Co2Fe(110) surface (C2/m), 3.4 Å film by HSE (remark: doubtful: it includes the strain energy of another functional's geometry) => surface formation energy 2.43 J/m^2
AlRh2Ta(110) surface (P4/mmm), 6.1 Å film by LDA (remark: doubtful) => D(E) averaged from about 0.2 eV below to about 0.2 eV above EF 0.676 states/eV per atom
α-gallia, Li incorporated on the Ga sublattice, 1 in 16 by HSE => calculated largest energy gap near the Fermi level 3.232 eV, calculated energy gap between occupied and unoccupied states 0.676 eV, net spin magnetization integrated over the cell 2 μB, largest atomic spin magnetic moment 0.519 μB [experiment: undoped Ga2O3 (α, corundum, R-3c): band gap = 5.1 eV]
RuTi3 (Fm-3m), W incorporated on the Ti sublattice (next to 4 Ru and 4 Ti), 1 in 24 by r²SCAN => substitutional energy 0.78 eV
alpha-arsenic(III) telluride (C2/m), Ta incorporated on the As sublattice (6-fold site), 1 in 12 by HSE06+D3(BJ) (remark: doubtful: the k-mesh, or the interpolation on it, may be too coarse) => net spin magnetization integrated over the cell 2 μB, largest atomic spin magnetic moment 0.968 μB
Ag2Ga2SSe3 (C2) by r²SCAN => mean atomic volume 23.9 A^3/atom
AuAgS (P2_1/m), As incorporated on the S sublattice, 1 in 12 by LDA => calculated energy gap between occupied and unoccupied states 0.000 eV
CuLiY2Ba2Se6 (Pm) by AM05 (remark: doubtful: it includes the strain energy of another functional's geometry) => enthalpy of mixing ΔH_mix from the P21/m end members BaYCuSe3 and BaYLiSe3 -3.514 meV atom⁻¹
Ba4TeI4 (C2/m) by GGA-PBEsol => minimum interatomic distance 3.325 Å
KInS (Cmcm) by PET-OMAD-S (machine-learned potential) (remark: without LO-TO splitting) => maximum zone-center phonon frequency (no LO-TO splitting) 264 cm⁻¹
AlYGeO5 (Pbam), In incorporated on the Al sublattice, 1 in 4 by HSE (remark: doubtful: it includes the strain energy of another functional's geometry) => substitutional energy 5.34 eV
CuAg4Mg5 (P4/mmm), neutral Mg vacancy (site 3 of 3), 40-atom cell by GGA-PBEsol => D(E) averaged from about 0.4 eV below to about 0.4 eV above EF 0.297 states/eV per atom
AlRu2LaO6(010) surface (Pmn2_1), 11.1 Å film by HSE (remark: doubtful: it includes the strain energy of another functional's geometry) => surface formation energy 1.07 J/m^2
BaAu2BiSb (P4/nmm), (100) surface, 9.9 Å film by LDA => surface formation energy 0.79 J/m^2
AlHf3N (Cmcm) by r²SCAN => unit-cell edge length a 3.307 Å, length of lattice vector b 11.35 Å, c lattice constant 8.852 Å
Al2Ni2CoTi, (010)-oriented film, about 12 Å thick (on the ordered crystal's own axes) by MS1 => D(E) averaged from about 0.2 eV below to about 0.2 eV above EF 0.480 states/eV per atom
Sc7Cl12 (R-3) by optPBE-vdW => D(E) averaged from about 0.4 eV below to about 0.4 eV above EF 0.768 states/eV per atom
Ga2Mg(0001) surface (P6_3/mmc), 6.8 Å film by HISS (remark: doubtful: the cells may differ in a second way, such as a distortion that only some of them made, so their differences needn't come from the stated change) => D(E) averaged from about 0.2 eV below to about 0.2 eV above EF 0.314 states/eV per atom
Mo2NbSe4Te2, Cr incorporated on the Mo sublattice (next to 6 Se) in a sheet, 1 in 6 by LDA (remark: doubtful: it includes the strain energy of another functional's geometry) => substitutional energy 0.72 eV
Zn2Ca2As3 (P-1), In incorporated on the Zn sublattice (site 1 of 2), 1 in 8 by r²SCAN => unit-cell edge length a 4.174 Å, length of lattice vector b 8.067 Å, c lattice constant 9.834 Å, ⟨dNN⟩ (dopant site, 4-fold coordination) 2.648 Å, lattice volume change on a per-atom basis 2.282 %
SnPb4STe4 (Cm), As incorporated on the Te sublattice (site 4 of 4), 1 in 12 by HSE => calculated largest energy gap near the Fermi level 0.714 eV, calculated energy gap between occupied and unoccupied states 0.000 eV
GaAuSc (P6_3/mmc), neutral Ga on the Sc site, 36-atom cell by r²SCAN => avg. 1NN radial relaxation around the defect (+ outward, − inward) -0.037 Å, maximum displacement of a host atom from its unrelaxed position 0.231 Å
VAlF5 (Immm), (001) surface, 11.3 Å film by PBEsol+U => largest atomic spin magnetic moment 2.841 μB
LiNi2IO6 (R3) by HSE => calculated largest energy gap near the Fermi level 2.259 eV, calculated energy gap between occupied and unoccupied states 2.259 eV, largest atomic spin magnetic moment 1.706 μB
RhRuTaGe(100) surface (I-4m2), 4.0 Å film by r²SCAN => average distance from each atom to its closest neighbor 2.529 Å, film thickness (nucleus to nucleus) 2.602 Å, minimum interatomic distance 2.506 Å
cubic dititanium carbide, La incorporated on the Ti sublattice, 1 in 32 by GGA-PBEsol => substitutional energy 2.84 eV
Y2S2Se (Immm), Cl incorporated on the S sublattice, 1 in 14 by r2SCAN+D3(BJ)-ATM => calculated largest energy gap near the Fermi level 2.237 eV, calculated energy gap between occupied and unoccupied states 0.000 eV
La5Si2Sb (Fmmm), neutral La vacancy (site 1 of 3), 32-atom cell, from the pure elements by r²SCAN (remark: doubtful: the cells may differ in a second way, such as a distortion that only some of them made, so their differences needn't come from the stated change) => formation energy 0.51 eV
IrZr3Hf3Sb2 (P31m), neutral Zr on the Hf site, 27-atom cell by r²SCAN => avg. 1NN radial relaxation around the defect (+ outward, − inward) 0.000 Å, maximum displacement of a host atom from its unrelaxed position 0.014 Å
PdWNb6(100) surface (I4/mmm), 11.4 Å film by r²SCAN => surface formation energy 2.40 J/m^2
Al2Se2Te (Immm) by HISS => VRH shear modulus G 38.81 GPa, VRH-averaged elastic modulus E 95.28 GPa, Poisson's ratio (Hill) 0.228, polycrystalline longitudinal sound velocity 4.790 km s⁻¹, speed of sound (shear waves, polycrystal) 2.845 km s⁻¹, Debye temperature (elastic) 327.4 K
V3Ru2Fe2, (0001) film, about 12 Å thick (on the ordered crystal's own axes), with Cu for the outermost Fe by r²SCAN (remark: doubtful: the cells may be in different spin or electronic states, so their differences needn't come from the stated change) => net spin moment 0.28 Bohr magnetons per atom